Crystal & Case & Method & Remark & Indium-115 isotropic HFC constant [MHz] & ¹¹⁵In dipolar hyperfine coupling T (A∥ = A_iso + 2T) [MHz] \\
\hline
cubic diindium trioxide & Mo on the In site (Mo_In), charge +2, spin 1/2, on the In site with 6 O at a mean 2.19 Å, about C2 symmetry, nucleus: In with 6 O at 2.17 to 2.22 Å, 5.12 Å from the atom with the most spin & PBEsol on HSE06 geometries & the isotropic part lacks core polarization & 56.7 & 0.18 \\